r²SCAN run on CuInSnSe4 (space group Imma) finished: median photon energy hν for optical transitions = 3.445 eV
r2SCAN+rVV10 run on VIrSe4 (space group C2/m) finished: D(E) averaged from about 0.2 eV below to about 0.2 eV above EF = 0.709 states/eV per atom, spin polarization near the Fermi level = 24.93 %, largest atomic spin magnetic moment = 1.357 Bohr magnetons